Calculated properties

Calculations on the oxidation of the Si–Ge bond in the SiGe cluster model Si(OH)3-GeH3 by H2O2 in aqueous solution (stepwise oxidative pathway, 1 M etchant, 3 added explicit waters) with ωB97M-V/SMD//B3LYP-D4 (remark: this method missed its lab check; the change with temperature is unreliable; ωB97M-V's barriers for Ge and SiGe are far above those from measured etch rates) yield an activation free energy at 80 °C (largest rise from the reactants or any earlier minimum) of 108.0 kJ/mol and a log10 of the reaction rate per bond in 1/s from the Eyring equation at 80 °C with 1 M etchant of -3.1.
Calculations on the aqueous cleavage of the Ge-O bond of Ge(OH)3-OGeH3 (a cluster model of GeO2) by F⁻ (3 further explicit waters, etchant at 1 mol/L, associative path) with ωB97M-V/SMD//B3LYP-D4 (remark: this method missed its lab check; the change with temperature is unreliable) yield an activation free energy at 80 °C (largest rise from the reactants or any earlier minimum) of 86.2 kJ/mol and a log10 of the reaction rate per bond in 1/s from the Eyring equation at 80 °C with 1 M etchant of 0.1.
Calculations on the aqueous scission of the silicon–oxygen bond in Si(OSiH3)2(OH)-OH (a molecular model for SiO2) by HF in the presence of H3O⁺ (3 extra explicit H2O, [preassociated etchant] = 1 M, associative mechanism) with ωB97M-V/SMD//B3LYP-D4 (remark: this method missed its lab check; the change with temperature is unreliable) yield an activation free energy at 80 °C (largest rise from the reactants or any earlier minimum) of 78.5 kJ/mol and a log10 of the pseudo-first-order Eyring rate constant per bond in s⁻¹ at 80 °C and 1 mol/L preassociated etchant of 1.3.
With ωB97M-V/SMD//B3LYP-D4, we obtain for the aqueous cleavage of the Si-O bond of Si(OH)2-O in the ring Si(OH)2O(SiH2O)3 (a cluster model of SiO2) by water (helped by H3PO4) (3 additional explicit water molecules, 1 M etchant, associative mechanism) (remark: this method missed its lab check; the change with temperature is unreliable) an activation free energy at 80 °C (largest rise from the reactants or any earlier minimum) of 107.6 kJ/mol, a log10 of the reaction rate per bond in 1/s from the Eyring equation at 80 °C with 1 M etchant of -3.1, an activation free energy at 160 °C (largest rise from the reactants or any earlier minimum) of 127.6 kJ/mol and a log10 of the reaction rate per bond in 1/s from the Eyring equation at 160 °C with 1 M etchant of -2.4.